Simulation summary

[hybrid DFT (HSE06)] Al₂O₃/As-terminated GaAs(001), Al atom (bonded to 5 O at 1.80 to 2.06 Å; 5.9 Å into the amorphous Al2O3 from the interface) in a stack (remark: one small model of the interface): intrinsic-atomic-orbital (IAO) charge of Al (ground state) = 1.35 e
[hybrid DFT (HSE06)] amorphous HfO₂/amorphous Al₂O₃ heterostructure, Al atom (bonded to 4 O at 1.74 to 1.75 Å; 5.6 Å into the amorphous Al2O3 from the interface) in a stack (remark: one small model of the interface): intrinsic-atomic-orbital (IAO) charge of Al (ground state) = 1.37 e
[hybrid DFT (HSE06)] amorphous Al₂O₃/amorphous InGaZnO₄ heterostructure, Al atom (bonded to 5 O at 1.74 to 1.98 Å; 2.2 Å from the defect's centre; 2.9 Å into the amorphous Al2O3 from the interface) at an O vacancy (charge +2; 5.1 Å into the amorphous Al2O3 from the interface) in a stack (remark: one small model of the interface; includes a wider rearrangement of the stack): intrinsic-atomic-orbital (IAO) charge of Al (ground state) = 1.31 e
[hybrid DFT (HSE06)] Al2O3 on As-terminated In0.5Ga0.5As(001), Al atom (bonded to 5 O at 1.76 to 2.17 Å; 5.2 Å into the amorphous Al2O3 from the interface) in a stack (remark: one small model of the interface; the alloy is an ordered stand-in): intrinsic-atomic-orbital (IAO) charge of Al (ground state) = 1.33 e
[hybrid DFT (HSE06)] Al₀.₂₅Ga₀.₇₅N(0001) with an overlayer of Al₂O₃, Al atom (bonded to 4 O at 1.69 to 1.79 Å; 4.5 Å into the amorphous Al2O3 from the interface at the Ga face (0001) of Al0.25Ga0.75N) in a stack (remark: one small model of the interface; the glass has partly ordered): intrinsic-atomic-orbital (IAO) charge of Al (ground state) = 1.33 e
[hybrid DFT (HSE06)] GaN(0001) with an overlayer of Al₂O₃, Al atom (bonded to 3 O at 1.76 to 1.80 Å and 1 N at 1.86 Å; 0.9 Å into the amorphous Al2O3 from the interface at the N face (000-1) of GaN) in a stack (remark: one small model of the interface; the glass has partly ordered): intrinsic-atomic-orbital (IAO) charge of Al (ground state) = 1.27 e
[hybrid DFT (HSE06)] amorphous Al₂O₃/amorphous SiO₂ heterostructure, Al atom (bonded to 1 F at 1.74 Å, 3 O at 1.76 to 2.09 Å and 1 Si at 2.40 Å; bonded to the added F; 2.2 Å into the amorphous Al2O3 from the interface) at an O vacancy with added F (charge -1; 1.1 Å into the amorphous Al2O3 from the interface) in a stack (remark: one small model of the interface; atoms move off their sites): intrinsic-atomic-orbital (IAO) charge of Al (ground state) = 1.06 e
[hybrid DFT (HSE06)] amorphous Al₂O₃/amorphous InGaZn₄O₇ heterostructure, Al atom (bonded to 4 O at 1.79 to 2.08 Å and 1 H at 1.79 Å; bonded to the added H; 0.3 Å into the amorphous InGaZn4O7 from the interface) at an O vacancy with added 2 H (charge +2; 1.2 Å into the amorphous Al2O3 from the interface) in a stack (remark: one small model of the interface; includes a wider rearrangement of the stack): intrinsic-atomic-orbital (IAO) charge of Al (ground state) = 1.16 e
[hybrid DFT (HSE06)] Al₂O₃ layer on the 4H-SiC(0001) surface, Al atom (bonded to 3 O at 1.81 to 1.85 Å and 1 C at 2.02 Å; 1.3 Å into the amorphous Al2O3 from the interface at the C face (000-1) of 4H-SiC) in a stack (remark: one small model of the interface): intrinsic-atomic-orbital (IAO) charge of Al (ground state) = 1.20 e
[hybrid DFT (HSE06)] amorphous ZrO2 on amorphous Al2O3, Al atom (bonded to 5 O at 1.78 to 1.97 Å; 1.7 Å from the defect's centre; 3.0 Å into the amorphous Al2O3 from the interface) at an O vacancy (charge +2; 3.1 Å into the amorphous Al2O3 from the interface) in a stack (remark: one small model of the interface; includes a wider rearrangement of the stack; atoms move off their sites; the defect has rebonded away from its first site): intrinsic-atomic-orbital (IAO) charge of Al (ground state) = 1.34 e
[hybrid DFT (HSE06)] Al2O3 on Si(001), Al atom (bonded to 5 O at 1.76 to 1.97 Å; 1.9 Å from the defect's centre; 2.1 Å into the amorphous Al2O3 from the interface) at an O vacancy (charge 0; 0.2 Å into the amorphous Al2O3 from the interface) in a stack (remark: one small model of the interface; includes a wider rearrangement of the stack): intrinsic-atomic-orbital (IAO) charge of Al (ground state) = 1.30 e
[hybrid DFT (HSE06)] amorphous Al₂O₃/amorphous Si₃N₄ heterostructure, Al atom (bonded to 1 O at 1.78 Å and 3 N at 1.84 to 1.95 Å; 0.8 Å into the amorphous Si3N4 from the interface) in a stack (remark: one small model of the interface): intrinsic-atomic-orbital (IAO) charge of Al (ground state) = 1.21 e